Relaxed structures from a DFT study of Si on Hf's site near the interface of HfO2 on Si(001)

They can include metastable forms and reference structures, such as a clean host or a free molecule. Learned potentials proposed many of the starting structures, and made any amorphous part.

A periodic cell (H4Hf38O90Si105), relaxed in r2SCAN:
237
Lattice="10.8885 0 0 0 10.8885 0 -0.3885 -0.5417 31.6355" pbc="T T T"
O 1.339 9.364 0.157
O 1.185 4.136 0.252
Si 7.612 8.38 0.35
Si 0.156 10.483 0.392
Si 5.337 10.704 0.426
Si 2.417 3.08 0.499
Si 10.875 5.192 0.626
Si 7.445 3.176 0.703
Si 5.833 4.976 0.665
Si 2.39 8.223 0.683
Si 1.241 1.322 1.655
Si 9.314 9.471 1.666
Si 6.529 1.341 1.819
Si 9.301 4.03 1.897
Si 3.98 4.115 1.891
Si 6.685 6.79 1.867
Si 3.919 9.499 1.886
Si 1.137 6.746 1.957
Si 8.008 -0.02 3.088
Si 10.727 2.61 3.122
Si 2.541 0.023 3.168
Si 5.282 8.119 3.218
Si 10.618 8.153 3.184
Si 5.213 2.667 3.259
Si 2.591 5.442 3.252
Si 8.045 5.472 3.271
Si 9.353 1.306 4.52
Si 1.192 4.019 4.514
Si 1.147 9.525 4.509
Si 6.665 9.517 4.514
Si 3.872 1.324 4.613
Si 6.624 4.066 4.559
Si 3.909 6.804 4.614
Si 9.375 6.804 4.639
Si 5.289 -0.037 5.906
Si 10.693 -0.032 5.916
Si 2.523 2.701 5.944
Si 8.003 2.691 5.893
Si 5.268 5.418 5.946
Si 10.756 5.403 5.914
Si 2.514 8.172 5.91
Si 7.985 8.172 5.937
Si 1.16 1.337 7.283
Si 6.639 1.334 7.28
Si 3.898 4.059 7.31
Si 9.367 4.055 7.258
Si 1.199 6.778 7.3
Si 6.63 6.801 7.286
Si 3.907 9.507 7.265
Si 9.347 9.508 7.312
Si 2.55 -0.015 8.616
Si 10.709 2.708 8.646
Si 8.015 5.434 8.608
Si 5.251 8.143 8.643
Si 7.985 -0.021 8.675
Si 5.275 2.691 8.655
Si 2.553 5.426 8.686
Si 10.709 8.134 8.66
Si 3.885 1.328 10.011
Si 9.359 1.358 10.015
Si 1.177 4.051 10.039
Si 6.659 4.09 9.972
Si 3.929 6.786 10.042
Si 9.352 6.761 10.026
Si 1.211 9.51 9.986
Si 6.595 9.499 10.026
Si -0.131 0 11.339
Si 8.013 2.759 11.349
Si 5.222 -0.026 11.394
Si 2.542 2.684 11.402
Si 5.305 5.404 11.377
Si 10.719 5.417 11.416
Si 7.943 8.096 11.366
Si 2.557 8.165 11.373
Si 6.581 1.441 12.641
Si 9.354 9.505 12.591
Si 3.942 4.04 12.732
Si 1.237 6.786 12.737
Si 1.192 1.328 12.803
Si 9.361 4.061 12.806
Si 6.619 6.736 12.813
Si 3.872 9.498 12.807
Si 7.994 0.06 13.818
Si 10.681 8.162 13.975
Si 2.66 5.434 14.097
Si 2.532 -0.018 14.223
Si -0.128 2.725 14.183
Si 5.268 2.705 14.158
Si 7.987 5.373 14.216
Si 5.218 8.096 14.152
Si 6.68 9.614 15.153
Si 9.244 1.317 15.335
Si 9.449 6.777 15.421
Si 1.321 4.109 15.503
Si 1.1 9.431 15.465
Si 3.961 1.315 15.601
Si 6.596 4.03 15.639
Si 3.931 6.737 15.66
Si 8.084 8.35 16.448
Si 10.288 10.581 16.617
Si 0.338 5.878 16.696
Si 1.986 7.627 16.676
Si 5.556 -0.018 16.778
Si 7.682 2.29 16.812
Si 2.911 3.001 16.904
Si 5.158 5.229 17.147
O 6.904 7.704 17.324
O 9.143 9.464 17.25
O 6.635 1.11 17.36
O 4.026 4.055 17.62
H 8.386 2.819 18.006
O 5.034 9.872 17.985
O 10.548 0.363 18.097
H 2.167 8.028 18.091
O -0.025 5.404 18.198
O 2.304 2.385 18.292
O 5.774 5.783 18.577
Hf 6.009 7.99 19.095
O 7.894 8.686 19.445
Hf 9.253 10.12 19.432
Hf 1.01 1.367 19.461
O 1.704 10.274 19.545
O 3.966 7.885 19.616
Hf 3.712 9.991 19.746
O 10.555 2.789 19.785
O 4.255 1.087 19.862
Hf 10.121 4.832 19.93
O 8.667 6.235 19.949
O 8.014 0.7 19.999
O 5.919 3.04 20.011
Hf 3.855 3.217 20.181
O 8.474 3.76 20.544
O 2.407 4.629 20.5
Hf 6.837 4.99 20.492
O 10.037 8.594 20.539
O 5.628 9.766 20.585
O 10.497 0.32 20.785
Hf 6.129 1.055 20.763
O 6.696 7.151 20.864
Si 8.412 7.738 20.902
O 2.061 2.024 21.046
O 4.814 5.076 21.042
Hf 3.33 6.619 21.165
Hf 9.2 1.982 21.351
Hf 0.912 9.595 21.539
O 0.169 5.317 21.582
O 1.549 7.635 21.591
O 3.013 10.042 21.654
O 7.897 9.174 21.859
O 7.317 1.986 22.165
O 4.056 2.873 22.181
Hf 1.587 3.875 22.308
O 4.467 7.628 22.34
O 8.99 6.886 22.352
O 10.579 2.86 22.547
O 6.948 4.902 22.515
O 5.211 0.48 22.57
Hf 5.806 9.025 22.708
Hf 3.169 0.906 22.77
O 3.04 5.416 22.922
Hf 0.121 6.868 22.996
O 1.187 -0.006 23.107
Hf 5.008 4.492 23.223
O 10.582 8.922 23.186
O 9.219 0.692 23.333
O 2.005 2.373 23.651
Hf 8.7 9.588 23.698
O 7.181 7.962 23.894
O 0.851 5.107 24.029
Hf 7.829 6.055 24.01
Hf 0.173 1.514 24.059
Hf 6.918 1.458 24.102
O 6.823 10.387 24.112
O 1.71 7.725 24.344
O 5.869 3.138 24.389
O 5.699 5.938 24.505
O 3.197 -0.075 24.597
O 4.868 8.739 24.706
O 9.881 6.67 24.787
Hf 2.679 6.016 24.945
O 3.67 4.226 25.063
O 8.591 4.377 25.174
Hf 1.571 9.551 25.279
O 0.293 2.887 25.527
O 0.602 0.38 25.73
O 5.332 1.23 25.69
Hf 10.543 4.815 25.744
O 8.79 9.54 25.718
O 8.099 1.507 25.768
O 7.688 6.763 26.045
Hf 5.765 7.355 25.951
Hf 4.632 10.283 25.952
Hf 4.471 2.959 26.314
O 3.759 6.883 26.439
O 1.478 5.699 26.525
Hf 9.354 7.732 26.611
O 0.31 8.705 26.717
O 2.935 9.489 26.822
Hf 7.857 3.295 26.864
O 5.985 4.15 26.861
O 6.232 9.239 26.978
Hf 7.998 -0.14 27.296
Hf 0.498 1.819 27.334
O 2.562 2.648 27.28
O 9.831 3.388 27.36
O 9.993 5.979 27.498
O 9.813 0.488 27.86
O 4.435 0.301 27.982
O 7.105 1.698 28.012
O 6.086 6.768 28.045
Hf 2.431 6.71 28.09
O 8.876 8.882 28.231
O 1.408 0.223 28.542
O 3.737 5.288 28.611
O 4.758 2.944 28.73
O 7.86 4.351 28.705
Hf -0.098 9.715 28.684
Hf 5.891 4.92 28.814
Hf 3.071 9.94 28.88
Hf 10.206 4.636 29.008
O 1.605 8.461 29.01
O 0.605 2.972 29.057
Hf 2.589 3.606 29.078
Hf 6.309 8.462 29.134
O 6.9 -0.462 29.163
O 1.292 5.373 29.152
O 4.311 8.392 29.185
Hf 5.632 1.164 29.262
O 7.431 7.351 30.454
O 10.198 10.243 30.515
O 4.383 -0.066 30.641
O 2.805 2.445 30.709
O 5.384 4.865 30.744
H 7.276 2.282 30.863
O 9.808 5.144 30.886
H 2.662 7.005 31.167
O 6.055 9.013 31.57

A periodic cell (H4Hf38O90Si105, charge -1, net moment 1 μB), relaxed in r2SCAN:
237
Lattice="10.8885 0 0 0 10.8885 0 -0.3885 -0.5417 31.6355" pbc="T T T"
O 1.335 4.272 0.081
O 1.409 9.437 0.126
Si 7.704 8.403 0.372
Si 0.162 10.479 0.384
Si 2.4 3.03 0.565
Si 0.016 5.206 0.582
Si 5.529 10.805 0.561
Si 5.875 4.984 0.72
Si 2.454 8.286 0.656
Si 7.517 3.188 0.75
Si 1.203 1.326 1.702
Si 9.384 9.465 1.724
Si 9.391 4.029 1.923
Si 4.02 4.079 1.898
Si 1.192 6.772 1.907
Si 6.754 6.807 1.886
Si 4.002 9.545 1.87
Si 6.679 1.379 1.974
Si 2.592 0.036 3.167
Si 8.119 -0.021 3.182
Si 10.755 2.613 3.195
Si 2.631 5.447 3.226
Si 5.338 8.143 3.221
Si 10.697 8.144 3.206
Si 5.272 2.684 3.316
Si 8.124 5.49 3.281
Si 1.251 4.035 4.532
Si 1.216 9.532 4.522
Si 6.72 9.518 4.546
Si 3.915 1.331 4.634
Si 9.426 1.304 4.609
Si 6.691 4.094 4.58
Si 3.962 6.807 4.598
Si 9.439 6.811 4.666
Si 5.335 -0.032 5.919
Si 8.048 2.7 5.92
Si 5.322 5.438 5.949
Si 10.813 5.404 5.933
Si 2.577 8.168 5.909
Si 10.775 -0.039 5.958
Si 2.576 2.711 5.962
Si 8.04 8.172 5.96
Si 1.227 1.341 7.311
Si 6.682 1.339 7.293
Si 3.958 4.072 7.314
Si 9.423 4.055 7.273
Si 1.257 6.782 7.305
Si 6.678 6.805 7.304
Si 3.96 9.504 7.271
Si 9.404 9.51 7.333
Si 2.607 -0.025 8.624
Si 8.069 5.434 8.606
Si 5.297 8.149 8.646
Si 8.033 -0.013 8.674
Si 5.324 2.697 8.654
Si 10.755 2.701 8.654
Si 2.608 5.433 8.682
Si 10.764 8.127 8.662
Si 3.942 1.324 10
Si 9.403 1.353 10.026
Si 1.224 4.056 10.024
Si 6.719 4.087 9.965
Si 3.968 6.8 10.044
Si 9.401 6.76 10.023
Si 1.255 9.503 9.992
Si 6.648 9.5 10.019
Si -0.103 -0.025 11.334
Si 8.061 2.755 11.348
Si 5.375 5.427 11.331
Si 8.001 8.104 11.349
Si 5.278 -0.029 11.367
Si 2.584 2.675 11.358
Si -0.127 5.412 11.392
Si 2.582 8.156 11.383
Si 6.643 1.409 12.624
Si 4.005 4.05 12.628
Si 9.392 9.485 12.624
Si 1.242 6.769 12.744
Si 1.226 1.318 12.755
Si 9.411 4.071 12.794
Si 6.685 6.746 12.787
Si 3.922 9.507 12.776
Si 8.033 0.036 13.844
Si 5.309 2.724 14.031
Si 2.713 5.4 13.986
Si 10.675 8.117 14.022
Si -0.089 2.699 14.133
Si 5.277 8.107 14.099
Si 2.561 -0.015 14.161
Si 8.05 5.399 14.196
Si 6.679 9.621 15.197
Si 9.297 1.317 15.345
Si 1.391 4.074 15.394
Si 1.148 9.426 15.422
Si 3.978 1.392 15.455
Si 6.624 4.021 15.509
Si 3.95 6.726 15.516
Si 9.435 6.769 15.558
Si 0.48 5.829 16.615
Si 2.06 7.624 16.598
Si 8.094 8.436 16.563
Si 10.387 10.588 16.604
Si 5.504 0.124 16.683
Si 7.702 2.335 16.748
Si 2.972 3.004 16.857
Si 5.171 5.237 16.93
O 6.638 1.177 17.294
O 9.23 9.505 17.32
O 4.077 4.082 17.507
O 7.012 8.144 17.714
O 4.731 10.244 17.894
H 8.369 2.897 17.954
H 2.299 7.993 18.018
O -0.129 0.305 18.095
O 0.503 5.077 18.058
O 5.864 5.874 18.237
O 2.552 2.334 18.331
Hf 1.201 1.281 19.437
Hf 6.199 7.555 19.385
O 9.698 6.451 19.52
Hf 9.407 10.102 19.45
O 4.113 7.768 19.602
O 1.902 10.226 19.643
O -0.179 2.674 19.697
Hf 3.915 9.863 19.692
Hf 10.631 4.754 19.835
O 8.155 0.643 20.02
O 5.995 2.755 19.965
O 8.037 8.622 20
Hf 3.944 3.117 20.167
O 4.33 0.962 20.251
O 8.818 3.933 20.519
O 2.41 4.551 20.52
O 7.399 6.378 20.517
O 4.889 5.003 20.589
Si 8.935 7.36 20.596
O 10.319 8.702 20.581
O 5.757 9.649 20.588
O -0.243 0.322 20.732
Hf 6.885 4.372 20.843
Hf 6.282 0.825 20.937
O 2.186 2.029 21.076
Hf 3.504 6.449 21.159
Hf 9.387 2.004 21.252
Hf 1.167 9.549 21.524
O 1.747 7.558 21.628
O 0.304 5.298 21.669
O 3.274 9.875 21.766
O 7.453 2.231 22.049
O 4.914 7.435 22.08
O 9.202 7.129 22.223
O 4.212 2.963 22.261
Hf 1.714 3.851 22.38
O -0.188 2.852 22.519
O 7.346 10.383 22.524
Hf 3.253 0.914 22.74
O 5.284 0.528 22.828
O 6.755 4.803 22.755
Hf 5.553 9.128 22.839
O 1.262 0.092 22.961
O 3.206 5.347 23.013
Hf 0.297 6.83 23.021
O 9.36 0.664 23.238
O -0.025 8.933 23.282
O 7.232 8.08 23.412
Hf 8.858 9.348 23.389
O 2.107 2.351 23.703
Hf 5.034 4.134 23.795
Hf 7.328 1.24 23.957
Hf 7.633 6.16 24.04
Hf 0.233 1.508 24.059
O 0.882 5.067 24.081
O 3.171 -0.383 24.422
O 1.806 7.611 24.377
O 5.596 5.952 24.635
O 6.35 2.891 24.653
O 9.791 6.689 24.668
O 4.956 8.718 24.759
Hf 2.623 5.892 25.042
O 8.45 4.526 25.085
Hf 1.506 9.512 25.161
O 6.483 0.004 25.3
O 3.641 4.146 25.325
O 8.758 9.508 25.336
O 0.248 2.901 25.536
O 4.259 1.552 25.625
O 8.446 1.577 25.611
O 0.619 0.377 25.708
Hf 10.378 4.784 25.724
Hf 4.578 -0.383 25.909
O 7.49 7.014 25.899
Hf 5.522 7.355 26.212
O 1.277 5.633 26.549
Hf 9.312 7.763 26.465
Hf 7.55 3.24 26.553
O 3.558 6.802 26.607
O 0.218 8.701 26.637
O 2.889 9.46 26.732
Hf 4.033 2.924 26.903
O 5.723 4.174 26.913
Hf 7.772 -0.168 26.998
O 6.025 9.176 27.13
O 9.55 3.424 27.219
Hf 0.187 1.818 27.337
O 9.728 5.994 27.403
O 6.834 1.619 27.613
O 2.142 2.729 27.66
O 9.617 0.431 27.771
O 4.276 0.405 27.998
O 8.722 8.882 28.021
Hf 2.098 6.549 28.16
O 5.89 6.779 28.211
O 1.204 0.2 28.497
Hf -0.306 9.721 28.635
O 7.646 4.307 28.701
Hf 2.879 9.888 28.664
O 3.356 5.101 28.781
O 4.804 2.926 28.923
Hf 5.711 4.872 28.886
O 1.467 8.401 28.921
Hf 9.687 4.622 28.964
O 6.947 -0.397 29.081
O 0.043 2.934 29.153
O 0.834 5.397 29.21
Hf 6.279 8.561 29.224
Hf 5.612 1.116 29.273
O 4.314 8.738 29.432
Hf 1.945 3.636 29.456
O 7.527 7.437 30.458
O 10.114 10.162 30.511
O 2.608 2.217 30.715
O 5.355 4.946 30.825
O 4.729 0.259 30.89
H 7.333 2.245 30.922
O 9.638 5.059 30.924
H 2.686 7.062 31.116
O 6.185 9.082 31.628

A periodic cell (H4Hf38O90Si105), relaxed in r2SCAN:
237
Lattice="10.8885 0 0 0 10.8885 0 -0.3885 -0.5417 31.6355" pbc="T T T"
O 6.587 9.629 0.001
O 1.332 4.284 0.088
O 1.414 9.436 0.129
Si 7.707 8.404 0.365
Si 0.161 10.474 0.365
Si 5.527 10.804 0.539
Si 2.398 3.041 0.566
Si 0.011 5.22 0.572
Si 7.505 3.2 0.738
Si 5.858 4.995 0.704
Si 2.455 8.281 0.654
Si 1.194 1.331 1.685
Si 9.382 9.469 1.715
Si 9.38 4.04 1.907
Si 4.013 4.091 1.899
Si 1.184 6.779 1.906
Si 6.745 6.812 1.876
Si 3.999 9.552 1.859
Si 6.666 1.387 1.956
Si 2.584 0.043 3.15
Si 8.107 -0.015 3.166
Si 10.744 2.621 3.177
Si 2.619 5.454 3.224
Si 5.33 8.149 3.211
Si 10.687 8.151 3.201
Si 5.264 2.69 3.306
Si 8.112 5.495 3.27
Si 1.234 4.041 4.523
Si 1.206 9.542 4.508
Si 6.708 9.525 4.537
Si 3.902 1.338 4.621
Si 9.411 1.315 4.589
Si 6.679 4.101 4.568
Si 3.949 6.819 4.586
Si 9.424 6.818 4.656
Si 5.319 -0.025 5.911
Si 10.761 -0.028 5.941
Si 8.033 2.708 5.909
Si 5.305 5.445 5.936
Si 10.795 5.411 5.928
Si 2.561 8.179 5.899
Si 2.561 2.717 5.954
Si 8.024 8.177 5.958
Si 1.207 1.348 7.302
Si 6.666 1.35 7.283
Si 3.942 4.083 7.303
Si 9.402 4.062 7.267
Si 1.239 6.796 7.294
Si 6.654 6.806 7.299
Si 3.939 9.514 7.263
Si 9.391 9.523 7.32
Si 2.583 -0.02 8.625
Si 8.037 5.427 8.612
Si 5.274 8.158 8.645
Si 8.019 -0.001 8.67
Si 5.306 2.709 8.65
Si 10.734 2.708 8.652
Si 2.59 5.445 8.676
Si 10.746 8.142 8.659
Si 3.92 1.338 9.989
Si 9.382 1.366 10.033
Si 1.201 4.071 10.012
Si 6.695 4.078 9.99
Si 3.942 6.814 10.046
Si 9.366 6.777 10.003
Si 1.23 9.515 10.003
Si 6.63 9.513 10.008
Si 5.348 5.441 11.346
Si -0.132 -0.013 11.36
Si 5.263 -0.011 11.362
Si 2.558 2.686 11.351
Si 8.037 2.741 11.398
Si 10.719 5.426 11.372
Si 7.975 8.118 11.351
Si 2.558 8.17 11.408
Si 3.972 4.056 12.628
Si 9.357 9.49 12.645
Si 6.624 1.371 12.686
Si 1.172 6.782 12.735
Si 1.205 1.345 12.761
Si 9.39 4.102 12.804
Si 6.664 6.766 12.794
Si 3.92 9.539 12.775
Si 7.991 -0.031 13.956
Si 2.627 5.39 13.963
Si -0.116 2.73 14.145
Si 5.291 2.749 14.053
Si 5.257 8.129 14.111
Si 10.632 8.138 14.07
Si 2.561 0.019 14.161
Si 8.034 5.436 14.224
Si 9.273 1.352 15.347
Si 1.343 4.098 15.437
Si 3.847 6.761 15.422
Si 1.146 9.472 15.405
Si 6.655 9.526 15.367
Si 3.951 1.436 15.476
Si 6.603 4.068 15.523
Si 9.372 6.807 15.641
Si 10.434 -0.211 16.599
Si 0.44 5.875 16.645
Si 2.024 7.67 16.598
Si 5.483 0.16 16.687
Si 7.685 2.375 16.767
Si 5.103 5.366 16.83
Si 2.97 3.064 16.901
Si 8.112 8.451 16.857
O 6.615 1.214 17.282
O 9.322 9.576 17.271
O 4.071 4.191 17.468
O 4.727 10.243 17.872
O -0.063 0.422 18.038
H 8.353 2.926 17.974
O 5.789 6.278 17.976
H 2.319 8.022 18.002
O 0.45 5.157 18.101
O 2.599 2.39 18.383
O 7.53 8.391 18.397
Hf 1.169 1.269 19.428
Hf 6 7.542 19.548
Hf 9.407 9.838 19.476
O 3.97 7.771 19.566
O 2.023 10.347 19.63
O -0.179 2.685 19.744
O 9.636 6.476 19.718
Hf 3.931 9.882 19.671
Hf 10.565 4.737 19.849
O 0.044 8.788 19.844
O 5.993 2.662 19.937
O 8.183 0.574 20.058
Hf 3.951 3.063 20.17
O 4.348 0.913 20.311
O 4.951 4.976 20.402
O 8.764 3.898 20.475
O 2.499 4.517 20.543
O 7.242 6.285 20.502
O 5.842 9.575 20.476
O -0.251 0.259 20.731
Hf 6.327 0.768 20.929
Hf 6.85 4.201 20.915
Si 8.679 6.994 20.871
O 8.492 8.612 20.92
O 2.192 1.991 21.095
Hf 3.482 6.351 21.131
Hf 9.396 1.922 21.23
Hf 1.19 9.407 21.392
O 0.392 5.177 21.631
O 1.782 7.435 21.612
O 5.083 7.393 21.812
O 3.319 9.764 21.766
O 7.434 2.24 22.036
O 4.207 2.997 22.266
O 9.07 6.407 22.341
Hf 1.756 3.758 22.39
O -0.151 2.772 22.519
O 7.243 10.424 22.538
Hf 3.243 0.803 22.704
O 10.575 8.674 22.692
O 5.239 0.519 22.829
O 6.682 4.773 22.781
Hf 5.552 9.069 22.805
O 3.27 5.384 23
Hf 0.253 6.708 22.964
O 1.209 -0.185 23.107
O 9.327 0.656 23.185
O 7.279 8.049 23.346
Hf 8.805 9.408 23.26
O 2.114 2.22 23.697
Hf 5.016 4.12 23.848
Hf 7.322 1.26 23.969
Hf 7.676 6.104 24.032
Hf 0.236 1.428 24.057
O 0.946 5.015 24.066
O 1.682 7.677 24.327
O 3.25 -0.339 24.461
O 5.588 5.956 24.635
O 6.37 2.888 24.678
O 9.882 6.656 24.693
O 4.98 8.703 24.707
Hf 2.631 5.974 24.997
O 8.485 4.504 25.081
Hf 1.612 9.556 25.223
O 6.536 -0.01 25.301
O 3.586 4.192 25.335
O 8.863 9.496 25.256
O 0.257 2.861 25.514
O 8.489 1.572 25.587
O 4.328 1.594 25.738
Hf 10.422 4.767 25.719
O 0.666 0.372 25.755
Hf 4.645 -0.353 25.939
O 7.533 7.033 25.863
Hf 5.566 7.348 26.191
Hf 9.374 7.777 26.406
O 1.303 5.664 26.516
Hf 7.581 3.229 26.559
O 3.566 6.857 26.568
O 0.283 8.703 26.667
O 2.962 9.485 26.762
Hf 4.018 3.013 26.935
O 5.756 4.194 26.9
Hf 7.841 -0.187 26.987
O 6.059 9.17 27.109
O 9.584 3.423 27.217
Hf 0.215 1.819 27.34
O 9.754 5.995 27.387
O 6.918 1.601 27.625
O 2.14 2.722 27.684
O 9.661 0.425 27.77
O 4.35 0.358 28.033
O 8.761 8.888 27.976
Hf 2.13 6.558 28.132
O 5.921 6.769 28.183
O 1.246 0.191 28.526
Hf -0.255 9.704 28.619
O 7.672 4.3 28.704
O 3.38 5.065 28.697
Hf 2.934 9.896 28.714
O 4.862 2.92 28.912
Hf 9.709 4.643 28.949
Hf 5.749 4.873 28.881
O 1.526 8.396 28.934
O 6.992 -0.419 29.082
O 0.051 2.95 29.167
O 0.865 5.416 29.204
Hf 6.306 8.55 29.201
Hf 5.678 1.112 29.267
O 4.351 8.694 29.444
Hf 1.94 3.65 29.463
O 7.531 7.426 30.456
O 10.117 10.138 30.496
O 2.625 2.24 30.725
O 5.324 4.964 30.814
O 4.726 0.241 30.86
H 7.338 2.252 30.915
O 9.649 5.088 30.913
H 2.693 7.046 31.125

A periodic cell (H4Hf38O90Si105, charge -1, net moment 1 μB), relaxed in r2SCAN:
237
Lattice="10.8885 0 0 0 10.8885 0 -0.3885 -0.5417 31.6355" pbc="T T T"
O 6.581 9.625 0.001
O 1.333 4.283 0.086
O 1.411 9.43 0.13
Si 7.702 8.4 0.374
Si 0.16 10.47 0.373
Si 2.397 3.039 0.575
Si 0.011 5.219 0.58
Si 5.526 10.802 0.551
Si 5.855 4.993 0.716
Si 2.452 8.279 0.668
Si 7.5 3.196 0.752
Si 1.192 1.328 1.696
Si 9.379 9.466 1.723
Si 9.38 4.038 1.916
Si 4.01 4.088 1.911
Si 1.181 6.775 1.92
Si 6.742 6.81 1.887
Si 3.997 9.55 1.872
Si 6.663 1.383 1.972
Si 2.582 0.041 3.166
Si 8.106 -0.02 3.18
Si 10.742 2.618 3.189
Si 2.617 5.45 3.239
Si 5.328 8.146 3.225
Si 10.684 8.149 3.214
Si 5.26 2.687 3.322
Si 8.111 5.493 3.283
Si 1.233 4.036 4.539
Si 1.204 9.539 4.524
Si 3.899 1.335 4.639
Si 9.411 1.31 4.605
Si 6.678 4.098 4.584
Si 3.948 6.814 4.603
Si 6.707 9.52 4.554
Si 9.421 6.815 4.673
Si 5.318 -0.029 5.925
Si 8.033 2.703 5.922
Si 10.793 5.408 5.941
Si 2.561 8.174 5.912
Si 10.76 -0.032 5.957
Si 2.559 2.713 5.972
Si 5.304 5.442 5.951
Si 8.022 8.173 5.974
Si 1.206 1.344 7.321
Si 6.666 1.345 7.297
Si 3.941 4.08 7.32
Si 9.402 4.058 7.281
Si 1.238 6.791 7.309
Si 6.653 6.801 7.317
Si 3.939 9.508 7.277
Si 9.39 9.52 7.337
Si 2.583 -0.026 8.634
Si 8.038 5.423 8.621
Si 8.017 -0.004 8.68
Si 5.306 2.703 8.659
Si 10.732 2.705 8.663
Si 2.589 5.442 8.687
Si 10.746 8.136 8.668
Si 5.272 8.154 8.656
Si 3.923 1.329 9.997
Si 9.381 1.361 10.044
Si 1.201 4.068 10.024
Si 6.697 4.072 9.999
Si 9.368 6.769 10.013
Si 1.231 9.509 10.013
Si 6.629 9.509 10.019
Si 3.94 6.81 10.059
Si 2.559 2.678 11.347
Si 5.349 5.434 11.342
Si 7.977 8.112 11.349
Si -0.132 -0.017 11.356
Si 5.264 -0.016 11.364
Si 8.037 2.735 11.4
Si 10.721 5.424 11.375
Si 2.555 8.163 11.412
Si 3.974 4.046 12.621
Si 9.356 9.488 12.642
Si 6.624 1.365 12.688
Si 1.17 6.777 12.745
Si 1.206 1.338 12.758
Si 9.393 4.098 12.804
Si 6.666 6.759 12.79
Si 3.92 9.534 12.777
Si 7.993 -0.035 13.94
Si 2.63 5.378 13.944
Si 5.288 2.741 14.038
Si -0.112 2.722 14.135
Si 5.259 8.119 14.1
Si 10.629 8.136 14.055
Si 2.559 0.013 14.152
Si 8.034 5.433 14.211
Si 9.274 1.345 15.336
Si 1.353 4.089 15.427
Si 3.848 6.745 15.405
Si 1.142 9.467 15.396
Si 6.657 9.523 15.353
Si 3.956 1.425 15.467
Si 6.604 4.058 15.504
Si 9.378 6.802 15.624
Si 10.433 -0.216 16.585
Si 0.443 5.87 16.618
Si 2.027 7.659 16.573
Si 5.492 0.155 16.674
Si 7.686 2.369 16.744
Si 5.101 5.346 16.802
Si 8.116 8.445 16.831
Si 2.976 3.053 16.883
O 6.62 1.212 17.279
O 9.321 9.571 17.268
O 4.079 4.174 17.473
O 4.745 10.245 17.879
O -0.072 0.405 18.044
H 8.354 2.928 17.95
O 5.787 6.258 17.96
H 2.333 8.021 17.974
O 0.423 5.16 18.085
O 2.6 2.385 18.377
O 7.524 8.379 18.376
Hf 1.168 1.271 19.412
Hf 6.005 7.527 19.494
Hf 9.424 9.851 19.459
O 3.977 7.773 19.568
O 2.032 10.358 19.638
O -0.176 2.692 19.745
O 9.626 6.487 19.718
Hf 3.941 9.882 19.665
Hf 10.554 4.746 19.831
O 0.052 8.792 19.846
O 5.992 2.664 19.937
O 8.186 0.576 20.06
Hf 3.949 3.068 20.146
O 4.347 0.915 20.323
O 4.953 4.985 20.395
O 8.757 3.903 20.465
O 2.503 4.52 20.534
O 7.231 6.306 20.511
O 5.84 9.573 20.489
O -0.246 0.266 20.731
Hf 6.33 0.769 20.928
Hf 6.845 4.207 20.91
Si 8.674 7.012 20.871
O 8.505 8.63 20.921
O 2.191 1.998 21.086
Hf 3.484 6.359 21.126
Hf 9.396 1.927 21.223
Hf 1.194 9.413 21.39
O 0.391 5.182 21.617
O 1.782 7.439 21.611
O 3.325 9.768 21.772
O 5.051 7.391 21.853
O 7.437 2.245 22.035
O 4.208 3.005 22.255
O 9.068 6.417 22.339
Hf 1.756 3.762 22.374
O -0.153 2.779 22.518
O 7.239 10.431 22.541
Hf 3.251 0.814 22.686
O 10.58 8.68 22.696
O 5.244 0.54 22.836
O 6.681 4.776 22.778
Hf 5.54 9.071 22.803
O 3.261 5.379 22.997
Hf 0.251 6.711 22.954
O 1.212 -0.181 23.11
O 9.329 0.66 23.185
Hf 8.803 9.412 23.249
O 7.275 8.053 23.34
O 2.118 2.227 23.687
Hf 5.011 4.125 23.838
Hf 7.317 1.262 23.966
Hf 7.671 6.11 24.029
Hf 0.24 1.434 24.051
O 0.94 5.021 24.06
O 1.685 7.682 24.323
O 3.256 -0.326 24.459
O 5.587 5.958 24.634
O 6.361 2.891 24.677
O 9.881 6.659 24.689
O 4.98 8.707 24.714
Hf 2.627 5.977 24.99
O 8.48 4.508 25.08
O 8.856 9.498 25.25
Hf 1.615 9.565 25.211
O 6.532 -0.003 25.308
O 3.587 4.197 25.332
O 0.257 2.866 25.511
O 8.484 1.577 25.586
Hf 10.418 4.771 25.716
O 0.668 0.38 25.752
O 4.324 1.6 25.765
Hf 4.644 -0.349 25.943
O 7.532 7.037 25.86
Hf 5.565 7.349 26.193
Hf 9.376 7.784 26.398
O 1.302 5.665 26.513
Hf 7.578 3.23 26.558
O 3.564 6.856 26.565
O 0.281 8.713 26.654
O 2.959 9.489 26.759
Hf 4.012 3.032 26.942
O 5.757 4.199 26.905
Hf 7.838 -0.186 26.989
O 6.058 9.169 27.114
O 9.582 3.427 27.215
Hf 0.213 1.823 27.336
O 9.754 6 27.385
O 6.925 1.603 27.634
O 2.134 2.724 27.689
O 9.661 0.427 27.768
O 4.355 0.345 28.045
O 8.765 8.89 27.973
Hf 2.131 6.555 28.129
O 5.918 6.769 28.188
O 1.245 0.191 28.524
Hf -0.257 9.706 28.62
O 7.673 4.303 28.709
O 3.379 5.057 28.693
Hf 2.931 9.894 28.713
O 4.864 2.918 28.912
Hf 5.75 4.873 28.891
O 1.519 8.392 28.926
Hf 9.708 4.647 28.95
O 6.992 -0.423 29.084
O 0.044 2.95 29.168
O 0.864 5.417 29.202
Hf 6.298 8.549 29.211
Hf 5.68 1.111 29.275
O 4.339 8.683 29.444
Hf 1.932 3.647 29.474
O 7.523 7.424 30.461
O 10.122 10.136 30.497
O 2.622 2.237 30.73
O 5.324 4.957 30.821
O 4.731 0.238 30.866
H 7.321 2.248 30.924
O 9.655 5.086 30.913
H 2.69 7.044 31.138
